Simulation summary

According to r2SCAN+rVV10, I4₁/amd Sn (100) deposited on Pnma TiSi (001), fit 2 has an ideal work of separation of 1.62 J m-2, a minimum atom–atom distance between film and substrate of 2.75 Å and a work function difference (Sn minus TiSi) of 0.187 eV.